[DFT (PBEsol)] In2 Sb4 Sn1 Zn1 (space group I-42m): frequency of the lowest Γ-point optical mode (negative values denote imaginary frequencies) = 38.25 cm^-1
[DFT (PBEsol)] Au1 N1 Sr2 (space group R-3m): frequency of the lowest Γ-point optical mode (negative values denote imaginary frequencies) = 62.26 cm^-1
[PET-OMat-S (machine-learned potential)] Ru2CoAl2 (space group I4/mmm): frequency of the lowest Γ-point optical mode (negative values denote imaginary frequencies) = 143.7 cm^-1
[MACE-MPA-0 (machine-learned potential)] B1 Pd1 Pt2 (space group Cmcm): frequency of the lowest Γ-point optical mode (negative values denote imaginary frequencies) = 44.84 cm^-1
[DFT (PBEsol)] Al3 As1 B2 P4 (space group Cm): frequency of the lowest Γ-point optical mode (negative values denote imaginary frequencies) = 82.27 cm^-1
[SevenNet-0 (machine-learned potential)] Ag1 Al2 Cu4 Ni1 (space group R3m): frequency of the lowest Γ-point optical mode (negative values denote imaginary frequencies) = 51.92 cm^-1
[PET-OMAD-S (machine-learned potential)] Au1 Ba1 Ga1 (space group P2₁3): frequency of the lowest Γ-point optical mode (negative values denote imaginary frequencies) = 22.15 cm^-1
[DFT (PBEsol)] C1 Cr1 N1 Ti1 (space group P4mm): frequency of the lowest Γ-point optical mode (negative values denote imaginary frequencies) = 113.1 cm^-1
[EAM (force field)] Ag1 Pt5 (space group Cmmm): frequency of the lowest Γ-point optical mode (negative values denote imaginary frequencies) = 88.97 cm^-1
[PET-MAD-S 1.6 (machine-learned potential)] Ga2 N1 Sc6 (space group Fm-3m): frequency of the lowest Γ-point optical mode (negative values denote imaginary frequencies) = 31.41 cm^-1
[SevenNet-0 (machine-learned potential)] C5 Hf1 Nb1 Ti3 (space group I4mm): frequency of the lowest Γ-point optical mode (negative values denote imaginary frequencies) = 101.1 cm^-1
[MACE-MPA-0 (machine-learned potential)] Fe1 Ge3 (space group P-1): frequency of the lowest Γ-point optical mode (negative values denote imaginary frequencies) = 49.63 cm^-1